Simulation summary

Calculations on Ta4GeP3 in C2 with MACE-MPA-0 (machine-learned potential) (remark: doubtful: the cell and its end members may not have kept one structure) yield an excess enthalpy over a mechanical mixture of I41md TaGe and I41md TaP of 24.31 meV/atom.
With PBEsol, we obtain for Ta2GeP in Pc (remark: doubtful: the cell and its end members may not have kept one structure) an excess enthalpy over a mechanical mixture of I41md TaGe and I41md TaP of 15.31 meV/atom.